Simulation summary

compound & space group & functional & remark & energy of mixing from MnFeP and MnFeSb in the P-62m structure [meV/atom] \\
\hline
Mn$_3$Fe$_3$SbP$_2$ & No. 174 & DFT (LDA) & doubtful: it includes the strain energy of another functional's geometry & -46.13 \\